Calculated properties

r2SCAN run on CaCuP2 [Fmm2] finished: T_vis of a 10 nm film = 54 %
r2SCAN+rVV10 run on Na₂ZnSn₂S₆ [Fdd2] finished: single-axis rms displacement u_rms (Na, 0 K) = 0.086 Å, single-axis rms displacement u_rms (Zn, 0 K) = 0.051 Å, single-axis rms displacement u_rms (Sn, 0 K) = 0.042 Å, single-axis rms displacement u_rms (S, 0 K) = 0.058 Å
r2SCAN with spin–orbit coupling run on Cr₂Ni₃Rh₄ [C2/m] finished: magnetic anisotropy energy density = 0.12 MJ/m³, magnetic anisotropy energy (MAE) = 0.017 meV per magnetic atom
r2SCAN run on Ba5MgAu2 [I4/mcm], 197Au Mössbauer spectrum finished: quadrupole splitting ΔE_Q of Au = 0.71 mm/s, EFG V_zz (Au) = 6.63 ×10²¹ V/m², Au-site field-gradient asymmetry parameter = 0.17
HSE06 with spin–orbit coupling run on rhombohedral BaCeO3 [R-3c], electrons (remark: The electrons are so heavy that they may hop rather than move in bands, which the calculation assumes) finished: maximum S²σ/τ at 300 K = 16 ×10¹⁰ W/(m K² s), maximum S²σ/τ at 600 K = 16 ×10¹⁰ W/(m K² s), maximum S²σ/τ at 900 K = 13 ×10¹⁰ W/(m K² s)
r2SCAN run on Y2HgO4 [C2/m] finished: EFG V_zz (Hg) = -64.6 ×10²¹ V/m², Hg-site field-gradient asymmetry parameter = 0.16, magnitude of the Hg quadrupole coupling constant = 605 MHz, max. NQR freq. (Hg) = 303 MHz
r2SCAN+rVV10 run on orthorhombic CaMnO₃(010) covered by tetragonal NbAs(001) (remark: this method failed a lab check: work of separation) finished: work of separation = 3.52 J/m^2
r2SCAN run on Ce2(CN2)N2 [P-3m1], at 300 K finished: lattice thermal conductivity (k_L) = 10 W m-1 K-1, isotope-pure lattice thermal conductivity (LTC) = 10 W m-1 K-1, lattice thermal conductivity of a polycrystal with 100 nm grains = 6.8 W m-1 K-1, phonon thermal diffusivity D_ph = 4.9 mm²/s, heat-capacity-weighted anharmonic phonon linewidth as a percentage of frequency = 1.8
r2SCAN with HSE06 band edges run on Na₅Hf₂F₁₃ [C2/m], Sc_Hf defect, at the allowed chemical potentials that minimize its formation energy (remark: further charges may be stable) finished: formation energy with the Fermi level at midgap = -0.98 eV
r2SCAN run on PtInGa₄ [P2₁/m] finished: EFG V_zz (Pt) = -9.78 ×10²¹ V/m², Pt-site field-gradient asymmetry parameter = 0.51
r2SCAN+rVV10 run on cubic GaAs(111)B on a cubic GaP(111)A substrate, fit 4 (remark: not checked against measurements) finished: E_c(GaAs) - E_c(GaP) = -0.32 eV
r2SCAN+rVV10 run on AgAuSe4 [P21/m] finished: EFG V_zz (Au) = 22.1 ×10²¹ V/m², Au-site field-gradient asymmetry parameter = 0.10, magnitude of the Au quadrupole coupling constant = 293 MHz, max. NQR freq. (Au) = 147 MHz
r2SCAN+rVV10 with HSE06 band edges run on 1L-BiTeCl/1L-phosphorene (remark: unreliable, as it has next to no gap) finished: E_c(BiTeCl) - E_c(phosphorene) = -1.979 eV
r2SCAN run on Y₃Ni₂AuIn₃ [P6̄2m] finished: EFG V_zz (Au) = 13.3 ×10²¹ V/m², Au-site field-gradient asymmetry parameter = 0.00, magnitude of the Au quadrupole coupling constant = 176 MHz, max. NQR freq. (Au) = 88.1 MHz
r2SCAN with HSE06 band edges run on La₃CuO₂S₃ [Pnma], Zr_La defect, Wyckoff position 4c at (0.29, 0.25, 0.39), growth conditions giving the defect its lowest formation energy (remark: further charges may be stable) finished: formation energy in the +1 charge state with the Fermi level at the valence band maximum = -0.06 eV
r2SCAN run on Lu₅Pt₃ [P6₃/mcm] finished: EFG V_zz (Pt) = -7.40 ×10²¹ V/m², Pt-site field-gradient asymmetry parameter = 0.63
HSE06, corrected for spin-orbit coupling run on paraguanajuatite (bismuth selenide) finished: computed energy gap = 0.6 eV [measured: band gap 0.27 eV (tetradymite, 298 K)]
r2SCAN+rVV10 run on Na₂TlOsBr₈ [P2/m] finished: EFG V_zz (Os) = 29.8 ×10²¹ V/m², Os-site field-gradient asymmetry parameter = 0.76, magnitude of the Os quadrupole coupling constant = 619 MHz, max. NQR freq. (Os) = 338 MHz
r2SCAN+rVV10 run on CsKTlBi [F4̄3m] finished: electronic density of states N(E_F) with SO coupling = 0.19 per eV per atom
r2SCAN+U run on Mn2(SO4)3 [R-3], at 600 K finished: phonon frequency at which cumulative κ_lat reaches 90% of the total = 178 cm⁻¹
r2SCAN run on CuAu₂Sn₄ [C2/m] finished: EFG V_zz (Au) = -4.02 ×10²¹ V/m², Au-site field-gradient asymmetry parameter = 0.01
r2SCAN run on NbNiRhIr [Pmmm], 193Ir Mössbauer resonance finished: quadrupole splitting ΔE_Q of Ir = 1.86 mm/s, EFG V_zz (Ir) = 11.5 ×10²¹ V/m², Ir-site field-gradient asymmetry parameter = 0.54
r2SCAN+rVV10 with HSE06 band edges run on cubic SrO(100) with a tetragonal TaP(001) overlayer (remark: this method failed a lab check: a barrier's change between two metals on one substrate) finished: n-type Schottky barrier = 3.38 eV, p-type Schottky barrier = 1.40 eV
HSE06 with spin–orbit coupling run on C₁₀H₂₄BrN₂NaO₅ [C2], mobile electrons finished: peak relaxation-time-normalized power factor at 300 K with S at least 100 μV K⁻¹ in absolute value = 4.6 ×10¹⁰ W/(m K² s)